Compound; Symmetry; Method; Result
Ba₂SeS₆; P-1; r2SCAN+rVV10; "occupation n_5p per Ba atom 6.0; occupied Ba 5p band centre relative to the VBM -12.90 eV; occupation n_4p per Se atom 4.6; occupied Se 4p band centre relative to the VBM -2.15 eV; occupation n_3p per S atom 4.4; occupied S 3p band centre relative to the VBM -3.59 eV"
Mn₃O₅(OH); Cm; r2SCAN+U; "occupation n_3d per Mn atom 4.8; occupied Mn 3d band centre relative to the VBM -4.33 eV; occupation n_2p per O atom 5.0; occupied O 2p band centre relative to the VBM -3.86 eV; occupation n_1s per H atom 0.3; occupied H 1s band centre relative to the VBM -7.82 eV"
CeMnBr₆ (cerium manganese bromide); P-31m; r2SCAN+U+rVV10; "occupation n_5d per Ce atom 2.0; occupation n_4f per Ce atom 1.0; occupied Ce 4f band centre relative to the VBM -1.05 eV; occupation n_3d per Mn atom 5.2; occupied Mn 3d band centre relative to the VBM -3.20 eV; occupation n_4p per Br atom 5.3"
C₂₀H₁₅NO; P-1; r2SCAN+rVV10; "occupation n_2p per N atom 2.6; occupied N 2p band centre relative to the VBM -6.77 eV"
In₇Se₁₀ (indium selenide); R32; r2SCAN+rVV10; "occupation n_5s per In atom 1.0; occupied In 5s band centre relative to the VBM -5.74 eV; occupation n_5p per In atom 1.6; occupation n_4p per Se atom 4.5; occupied Se 4p band centre relative to the VBM -2.23 eV"
Na₆Zn(SO₄)₄·2H₂O; P-1; r²SCAN; "occupation n_2p per O atom 5.0; occupied O 2p band centre relative to the VBM -2.78 eV"
Hf3IrGa3; Cmcm; r²SCAN; "occupation n_5d per Hf atom 3.0; barycentre of the filled part of the Hf 5d band referenced to the Fermi energy -2.16 eV; occupation n_5d per Ir atom 7.9; barycentre of the filled part of the Ir 5d band referenced to the Fermi energy -3.23 eV; occupation n_4s per Ga atom 1.0; barycentre of the filled part of the Ga 4s band referenced to the Fermi energy -7.45 eV"
intermetallic Y₃NiPd₂; P4/mmm; r²SCAN; "occupation n_4d per Y atom 2.1; barycentre of the filled part of the Y 4d band referenced to the Fermi energy -2.33 eV; occupation n_3d per Ni atom 8.9; barycentre of the filled part of the Ni 3d band referenced to the Fermi energy -1.73 eV; occupation n_4d per Pd atom 9.3; barycentre of the filled part of the Pd 4d band referenced to the Fermi energy -3.47 eV"
Ba₂Ag₂SeSF₂; P4mm; r²SCAN; "occupation n_4d per Ag atom 9.9; occupied Ag 4d band centre relative to the VBM -3.48 eV; occupation n_5p per Ba atom 6.0; occupied Ba 5p band centre relative to the VBM -12.32 eV; occupation n_4p per Se atom 5.1; occupied Se 4p band centre relative to the VBM -2.08 eV"
Gd₂(CO₃)₃; I2₁3; r²SCAN; "occupation n_2p per O atom 4.7; occupied O 2p band centre relative to the VBM -2.56 eV"
intermetallic Pd₄Au; Immm; r²SCAN; "occupation n_4d per Pd atom 9.3; barycentre of the filled part of the Pd 4d band referenced to the Fermi energy -2.37 eV; occupation n_5d per Au atom 9.7; barycentre of the filled part of the Au 5d band referenced to the Fermi energy -4.02 eV"
Sc₃Mn₃Ge₂Si; P-62m; r²SCAN; "occupation n_3d per Sc atom 1.9; barycentre of the filled part of the Sc 3d band referenced to the Fermi energy -2.13 eV; occupation n_3d per Mn atom 5.7; barycentre of the filled part of the Mn 3d band referenced to the Fermi energy -3.00 eV; occupation n_4s per Ge atom 1.4; barycentre of the filled part of the Ge 4s band referenced to the Fermi energy -9.19 eV"
ordered Au₃Ga₀.₅Al₀.₅; I4/mmm; r²SCAN; "occupation n_5d per Au atom 9.7; barycentre of the filled part of the Au 5d band referenced to the Fermi energy -4.70 eV; occupation n_4s per Ga atom 1.4; barycentre of the filled part of the Ga 4s band referenced to the Fermi energy -6.20 eV; occupation n_4p per Ga atom 2.3; barycentre of the filled part of the Ga 4p band referenced to the Fermi energy -4.42 eV"
Ti5Re4Ga; P4/mmm; r²SCAN; "occupation n_4p per Ga atom 2.5; barycentre of the filled part of the Ga 4p band referenced to the Fermi energy -2.84 eV"
Ag₃MnF₈ (silver manganese fluoride); R-3; r2SCAN+U; "occupation n_4d per Ag atom 9.7; barycentre of the filled part of the Ag 4d band referenced to the Fermi energy -1.79 eV; occupation n_3d per Mn atom 4.6; barycentre of the filled part of the Mn 3d band referenced to the Fermi energy -5.58 eV; occupation n_2p per F atom 5.6; barycentre of the filled part of the F 2p band referenced to the Fermi energy -4.49 eV"
Pd4Cu2Au5; C2/m; r²SCAN; "occupation n_4d per Pd atom 9.4; barycentre of the filled part of the Pd 4d band referenced to the Fermi energy -2.26 eV; occupation n_3d per Cu atom 9.8; barycentre of the filled part of the Cu 3d band referenced to the Fermi energy -2.09 eV; occupation n_5d per Au atom 9.7; barycentre of the filled part of the Au 5d band referenced to the Fermi energy -4.16 eV"
Ba2ZnGa3Al4; P-4m2; r²SCAN; "occupation n_4p per Ga atom 2.6; barycentre of the filled part of the Ga 4p band referenced to the Fermi energy -2.75 eV; occupation n_3p per Al atom 2.3; barycentre of the filled part of the Al 3p band referenced to the Fermi energy -2.99 eV"
CuTi(PO₄)₂; P1; r2SCAN+U; "occupation n_3d per Cu atom 9.1; occupied Cu 3d band centre relative to the VBM -3.78 eV; occupation n_3d per Ti atom 1.9; occupied Ti 3d band centre relative to the VBM -4.64 eV; occupation n_3p per P atom 1.0; occupied P 3p band centre relative to the VBM -5.78 eV"
intermetallic Ca₂LaIn₉; P4/mmm; r²SCAN; "occupation n_5p per In atom 2.0; barycentre of the filled part of the In 5p band referenced to the Fermi energy -2.65 eV"
Ba₄NbAs₄ (barium niobium arsenide); P4₂/nmc; r2SCAN+rVV10; "occupation n_5p per Ba atom 6.0; barycentre of the filled part of the Ba 5p band referenced to the Fermi energy -14.27 eV; occupation n_4d per Nb atom 4.3; occupation n_4s per As atom 1.7; barycentre of the filled part of the As 4s band referenced to the Fermi energy -10.61 eV; occupation n_4p per As atom 4.5"
Ba3MgGeN4; Pnna; r²SCAN; "occupation n_5p per Ba atom 5.9; occupied Ba 5p band centre relative to the VBM -12.48 eV; occupation n_4s per Ge atom 1.0; occupied Ge 4s band centre relative to the VBM -10.06 eV; occupation n_4p per Ge atom 1.4; occupied Ge 4p band centre relative to the VBM -3.41 eV"
Ag₂HgI₃Br; Cm; r2SCAN+rVV10; "occupation n_4p per Br atom 5.6; occupied Br 4p band centre relative to the VBM -2.46 eV"
Zr₃N₂ (zirconium nitride); R-3c; r²SCAN; "occupation n_4d per Zr atom 2.7; barycentre of the filled part of the Zr 4d band referenced to the Fermi energy -2.38 eV; occupation n_2p per N atom 4.1; barycentre of the filled part of the N 2p band referenced to the Fermi energy -4.54 eV"
AgPH2S4; P1; r²SCAN; "occupation n_4d per Ag atom 9.9; occupied Ag 4d band centre relative to the VBM -2.65 eV; occupation n_3p per P atom 2.8; occupation n_1s per H atom 0.6; occupied H 1s band centre relative to the VBM -6.04 eV; occupation n_3p per S atom 4.5"